crystal & space group & case & functional & volume [Å³ per atom] \\
\hline
CdZnSnO$_4$ & Pmma & -1.5% uniaxial strain parallel to [001] & DFT (PBEsol) & 12.8 \\
Ga$_2$AlN$_3$ & P3m1 & +0.8% uniaxial strain parallel to [0001] & DFT (PBEsol) & 11.1 \\
Ti3Al5 & Pmmm & +3% biaxial strain in the (010) plane & PET-MAD-S 1.6 (machine-learned potential) & 16.5 \\
Fe3Co3Pt2 & Pmmm & - & optB88-vdW & 12.7 \\